Calculated properties

Task: estimate the PBE result for TiAl2Si in I-4m2.
Answer: magnetic moment 0.0 Bohr magnetons per atom

Task: estimate the r2SCAN result for UNTe in P4/nmm (remark: the magnetic order is undecided).
Answer: magnetic moment 0.3 Bohr magnetons per atom

Q: What does r2SCAN give for LiAl(SO4)2 in Cm?
A: The V/N is 12 Å³ per atom.

Task: estimate the PBEsol result for NbNTe in P4/nmm (compare: mixture).
Answer: V0 (PBEsol) 18.24 Å³ per atom, E_f (PBEsol) -0.655 eV per atom and largest magnetic moment on any atom in GGA-PBEsol 0.00 μB

Q: What does r2SCAN give for inverse trirutile Mn2TeO6 in P42/mnm?
A: The formation energy is -1.7 eV per atom.

Task: estimate the r2SCAN+rVV10 result for TlCrS2 in R3m.
Answer: magnetic moment 0.8 Bohr magnetons per atom
Measurements on TlCrS2 (phase not stated) find a saturation moment per atom of 0.497 μB (powder, 3 K).

Task: estimate the PBE result for Mg5Ni3Sb in C222.
Answer: formation energy -0.2 eV per atom

Task: estimate the GW (G0W0@r2SCAN) result for LiNbN2 in P21/m (start: r²SCAN).
Answer: calculated energy gap 2.0 eV